Calculated properties

Q: What does DFT-PBEsol give for the (311) surface of Te (Pm-3m) (10.5 Å film)?
A: The electronic DOS in a window of about ±0.2 eV centered on the Fermi energy is 0.496 states/eV per atom.

Task: estimate the DFT-r2SCAN result for a (110) film of TiNiCuAl (about 8 Å thick, with Co for the outermost Al) (remark: doubtful).
Answer: electronic DOS in a window of about ±0.2 eV centered on the Fermi energy 0.661 states/eV per atom, spin polarization around the Fermi energy -23.42 % and largest local spin magnetic moment μ_spin 1.766 Bohr magnetons

Q: What does HSE03 give for the CoAl(11-20) surface (P3m1) (t_film = 8.0 Å)?
A: The electronic DOS in a window of about ±0.2 eV centered on the Fermi energy is 0.263 states/eV per atom, the spin polarization around the Fermi energy is 17.30 % and the largest local spin magnetic moment μ_spin is 2.045 Bohr magnetons.

Q: What does DFT (LDA) give for a film with its surfaces parallel to the (11-20) planes of SrAl (~9 Å thick, outermost Al replaced by Sn)?
A: The electronic DOS in a window of about ±0.2 eV centered on the Fermi energy is 0.588 states/eV per atom.